DFT results

Calculations on LiSrN [P42/mmc] with r2SCAN yield a splitting of the top two valence bands of 0.29 eV.

With r2SCAN, we obtain for CoSbTe [P213] a splitting of the top two valence bands of 0.22 eV.

With r2SCAN+rVV10, we obtain for C16H14ClNO3S [P1] a splitting of the top two valence bands of 0.29 eV.

Calculations on K2Tl2OsO6 [C2/m] with r2SCAN yield a splitting of the top two valence bands of 0.86 eV.

Calculations on CsGaSbH [P3m1] with r2SCAN+rVV10 yield a splitting of the top two valence bands of 0.00 eV.

With r2SCAN+rVV10, we obtain for W2MoTe2Se4 [P3m1] a splitting of the top two valence bands of 0.63 eV.

Calculations on AgSbF6 [Ia-3] with r2SCAN yield a splitting of the top two valence bands of 0.00 eV.

With r2SCAN+rVV10, we obtain for CdI2-type silicon disulfide a splitting of the top two valence bands of 0.10 eV.